Calculated properties

Si replacing C near the interface between nitrided SiO₂ and the 4H-SiC(112̄0) substrate, 6.8 Å into the 4H-SiC from interface 2, at a site bonded to 4 Si by HISS (remark: one site in one model; one charge is only metastable; the same calculation in HSE06 missed its lab check) => +2/+1 CTL referenced to the 4H-SiC VBM -0.01 eV